Simulation summary

r²SCAN run on (0 1 1)-oriented Cr5C4N surface (space group Amm2, orthorhombic), without spin polarization finished: surface energy σ = 3.62 J/m²
r²SCAN run on (01-12)-oriented Na3Zr4Se7 surface (space group R3, rhombohedral) (remark: perhaps lowered by a distortion) finished: surface energy σ = 0.39 J/m²
r²SCAN run on CaIn4Pb4 (space group I4/mmm), (301) surface finished: surface energy σ = 0.34 J/m²
r²SCAN run on BaLa4Si3O13 (space group P63), (0001) surface finished: surface energy σ = 0.87 J/m²
r2SCAN+U run on (1 3 -1)-oriented Co2FeAu3O6 surface (space group C2/m, monoclinic) finished: surface energy σ = 0.99 J/m²
r2SCAN+rVV10 run on PbS3 (space group P21/m), (10-3) surface finished: surface energy σ = 0.24 J/m²
r²SCAN run on CsHgAlTe3 (space group C2/c), (001) surface finished: surface energy σ = 0.16 J/m²
r2SCAN+rVV10 run on (0 2 1)-oriented ScCuAu surface (space group Cmcm, orthorhombic) finished: surface energy σ = 1.64 J/m²